Calculated properties

Within r²SCAN, HfTa2NbC3 in R3m is found to have a volume of 12.8 Å³ per atom.